| compound | space group | system | functional | remark | result |
|---|---|---|---|---|---|
| gamma′-CFe4 | - | - | DFT (PBEsol) | - | calculated density 7.604 g/cm^3; average nearest-neighbor distance 2.013 Å; unit-cell parameter a 3.718 Å; mean C-site bond distance (CN = 6) 1.859 Å |
| HfSeTe | - | two-dimensional structure, biaxially strained in plane by +2.4% | r2SCAN meta-GGA | doubtful | electron affinity 4.7 eV |
| ordered W0.5Mo0.5S2 | - | two-dimensional structure, uniaxial ε = +1.6% along the shortest lattice translation | HSE06@PBE | - | IP 6.0 eV |
| AlInN4Sc2 | Pmm2 | - | DFT (PBEsol) | - | volume per atom 11 Å³ per atom |